DFT results

bare (111) surface of cubic bixbyite Y₂O₃, surface Y atom (bonded to 5 O, and to 2 O of the adsorbate; 1.1 Å below the adsorbate-free surface's top heavy atom) beside reacted acetylacetone (enol) (split into C5H7O2 (on Y) and H (on O)), coverage 0.52 per nm² by r2SCAN+rVV10 (remark: other products may be lower) -> shortest bond length Y-O 2.23 Å, longest bond length Y-O 2.38 Å, shortest bond length Y-O (to the adsorbate) 2.42 Å, longest bond length Y-O (to the adsorbate) 2.57 Å